* NiPt3W (001) surface [#15], 8.8 Å thin film: DFT-HSE06 density of states within about 0.2 eV of the Fermi level 0.475 states/eV per atom
* GaAuY4O [#11], neutral gold on the gallium site, simulation box of 28 atoms: r2SCAN+SOC density of states within about 0.4 eV of the Fermi level 0.472 states/eV per atom
* Ru3Y2Ge5 [#15], silicon-on-germanium substitution (4-fold site), 1 out of 20: DFT-HSE06 calculated gap between filled and empty levels 0.000 eV
* Al2Ga3P4Sb [#44], neutral phosphorus on the gallium site (site 1 of 3), simulation box of 50 atoms: DFT-HSE06 calculated widest gap near the Fermi level 0.617 eV, calculated gap between filled and empty levels 0.617 eV
* Sr4Zn [I4/mmm], Ga substituting for Zn, 1 in 5: AM05 density of states within about 0.4 eV of the Fermi level 0.909 states/eV per atom
* VTi2O5 [#15], tin-on-titanium substitution, 1 out of 8: DFT-r2SCAN net spin moment of the cell 12 μB, largest spin moment on one atom 2.016 μB
* Ga4AlNP4 [#8]: GFN1-xTB (tight binding) volume 20.2 Å³ per atom
* NbSiSb [#129], bismuth-on-antimony substitution, 1 out of 8: r2SCAN+rVV10 density of states within about 0.4 eV of the Fermi level 0.210 states/eV per atom
* Sn2CuNi [#51], lithium-on-nickel substitution, 1 out of 8: r2SCAN+rVV10 density of states within about 0.4 eV of the Fermi level 0.437 states/eV per atom
* Ni5V [#12]: DFT-r2SCAN shortest distance between two atoms 2.446 Å
* Mg4Sc3TiRh4Pt4 [P-42m]: DFT-HSE06 volume 15.7 Å³ per atom
* ErH2O2Cl [#11], lutetium-on-erbium substitution, 1 out of 4: DFT-PBEsol net spin moment of the cell 9 μB, largest spin moment on one atom 2.881 μB